Computed values

r2SCAN+rVV10 gives the reaction Sn(NMe2)4 → Sn(NMe2)3* + NMe2* (dissociative adsorption) on bare monoclinic ZrO2(-111) (1.33 nm² cell) a TS bond length of the new Sn-O bond of 2.56 Å, a TS bond length of the new N-Zr bond of 2.18 Å and a TS bond length of the scissile Sn-N bond of 3.07 Å.

PBEsol ΔSCF on r2SCAN+rVV10 geometries gives an O atom (bonded to N of the surface) of reacted O3 (split into H2NO (with NH2 from the slab, with no bond to the surface) and O2 (on Si)) on α-cristobalite SiO2(101) with 4.9 NH2 per nm² (coverage 0.61 per nm²) (remark: not checked against measurements; one of several forms of this termination; the surface is metastable, as it has a lower form; other products may be lower; less sure, as electrons probably drifted into a level that the hole pulls down) an O 1s BE shift (reference: O attached to O in O3 vapor) of -4.06 eV.

HSE06 predicts that the Cl-F pair (Cl_C–F_i) in 4H-carborundum (4H polytype, charge +1, spin 1/2, on the hexagonal site of C, about C1 symmetry, nucleus: Si with 4 C at 1.87 to 1.91 Å, 3.13 Å from the atom with the most spin) has a Voronoi spin population of the atom of 0.018 electrons, a s-projected spin magnetization within the atom's PAW sphere of 0.003 electrons, a p-orbital spin population in the atom's PAW sphere of 0.005 electrons and an atomic d spin population ρd (PAW sphere) of 0.001 electrons.

r2SCAN predicts that a Ga atom (bonded to 4 O; 3.22 Å from the defect) at an O vacancy holding one H (charge -1; as H on metal; the missing O was bonded to 1 In and 2 Ga; nearest metals Ga at 1.6 Å, Ga at 1.6 Å, In at 2.3 Å, In at 3.4 Å and Ga at 3.6 Å) in amorphous indium gallium oxide with an atomic In:Ga ratio of 1:1 (remark: such values missed their lab check; a learned potential made the glass; metals trap two of the electrons, and in HSE06 such forms are almost never as stable as charge +1) has a ⁷¹Ga quadrupole coupling constant (C_Q) of 16.0 MHz and a η (EFG) of 0.72.

HSE06 ΔSCF predicts that an added N atom (bonded to 1 In at 2.07 Å and 3 Hf at 2.12 to 2.25 Å; 1.5 Å into the amorphous HfO2 from the interface) at an O vacancy with 2 N in place of 2 O beside it (charge +3; spin moment 1 μB; 1.0 Å into the amorphous In2O3 from the interface) in a stack of amorphous HfO2 on amorphous In2O3 (remark: atoms' shifts narrowly missed their lab check; one small model of the interface; the mean of any spin-split line; includes a wider rearrangement of the stack; an unsure alignment; atoms move off their sites; the defect has rebonded away from its first site) has a N 1s core-level binding energy referenced to the a-In2O3 VBM (calibrated against one experimental line) of 393.77 eV.

HISS gives V_O with NH added near the interface between amorphous Al2O3 and β-Ga2O3(-201) (1.1 Å deep, β-Ga2O3 side of interface 1) (remark: one site in one model; a metastable level in HSE06; the passivant doesn't stay bonded at the defect; includes a wider rearrangement of the stack; the same calculation in HSE06 missed its lab check) a (+2/+1) CTL referenced to the VBM of β-Ga2O3 of 2.89 eV and a (+1/0) CTL referenced to the VBM of β-Ga2O3 of 1.73 eV.

LAK on r2SCAN geometries gives an In atom (neighbours O at 2.09, 2.11, 2.13, 2.19 and 2.19 Å; nearest metal Zn at 3.38 Å; 2.41 Å from the defect) at an O vacancy (charge +2; the missing O was bonded to 4 In; nearest metals In at 2.2 Å, In at 2.4 Å, In at 2.6 Å, Ga at 2.7 Å and In at 2.8 Å) in a-InGaZnO (In:Ga:Zn = 2:3:1) (remark: such values missed their lab check, which had only other elements; a learned potential made the glass) a ¹¹⁵In NQCC (C_Q) of 251 MHz and a η (EFG) of 0.68.

r2SCAN+rVV10 gives La/Ta co-doped orthorhombic Pbcn HfO2 with 6.25% La and 6.25% Ta on the cation sites (epitaxially strained to the (001) plane of the polar phase at -2% biaxial strain, in its own lowest-energy orientation, single Hf28La2Ta2O64 SQS) a CN_eff(La) of 6.4, an average bond length of La of 2.379 Å, a CN_eff(Hf) of 5.8, an average bond length of Hf of 2.081 Å, a CN_eff(Ta) of 5.6 and an average bond length of Ta of 1.986 Å.